First-principles data

Ba2Cd3Bi4 (space group Cmce, #64) by r²SCAN+rVV10 → mean formation energy of a set of vacancies 0.92 eV
YMoO3 (space group Pnma, #62), start: r²SCAN by DFT (r²SCAN) → band gap of the r2SCAN starting point for G0W0 1.64 eV